Calculated properties

## LiSiBO4 (space group I-4)
HSE06 results
computed minimum direct band gap: 9.10 eV

## TlInGaPb3 (space group Pmmn)
a learned potential, harmonic, on a structure that the potential relaxed and DFT didn't results
wavenumber of the lowest-lying q = 0 optical phonon computed with an ML potential (negative for an unstable mode): -17 cm^-1
MLIP highest zone-center phonon frequency without the non-analytical correction: 154 cm^-1
lowest cell-doubling zone-boundary phonon frequency (MLIP, imaginary modes shown as negative): -52 cm^-1
largest imaginary phonon frequency from a machine-learning potential (given as negative, 0 if none): -52 cm^-1
phonon ω_max (MLIP): 157 cm^-1

## GeO2 (space group I41/amd), (100) surface
r²SCAN results
surface energy per unit area: 1.12 J/m^2

## Sn2GeTe3 (space group P3_1)
r²SCAN results
ΔH_f: -0.18 eV atom⁻¹